Simulation summary

We ran HSE12s on ordered Cd0.25Zn0.75S0.75Se0.25 (space group Pma2) and found that its calculated maximum gap around the Fermi energy is 2.761 eV and its calculated HOMO-LUMO gap is 2.761 eV.

We ran HSE06 on a neutral vacancy on the chlorine sublattice (VCl) (1-fold site) in Cl3 Tl1 Zn1 (space group C2/m) (30-atom cell) and found that its calculated maximum gap around the Fermi energy is 2.911 eV, its calculated HOMO-LUMO gap is 1.317 eV, its cell spin magnetic moment is 1 Bohr magnetons and its largest on-site spin moment is 0.233 Bohr magnetons.

When selenium incorporated on the tellurium sublattice (SeTe) in O1 Te1 Zr1 (space group P4/nmm) (1 in 8) is calculated with DD-RSH-CAM, the calculated maximum gap around the Fermi energy is 1.359 eV and the calculated HOMO-LUMO gap is 1.359 eV.

When a neutral vacancy on the strontium sublattice (VSr) (10-fold site) in O1 Po1 Sr2 (space group P4/nmm) (32-atom cell) is calculated with PBEsol, the calculated maximum gap around the Fermi energy is 0.965 eV and the calculated HOMO-LUMO gap is 0.426 eV.